DFT (r2SCAN) predicts that Ta3CoAl2C [#227] has a principal EFG component V_zz at the Ta site of -26.6 ×10²¹ V/m², an asymmetry parameter η of the Ta EFG tensor of 0.20, an abs(C_Q) for Ta of 2038 MHz, a frequency of the uppermost Ta NQR line of 435 MHz, a principal EFG component V_zz at the Co site of -5.50 ×10²¹ V/m² and an asymmetry parameter η of the Co EFG tensor of 0.00.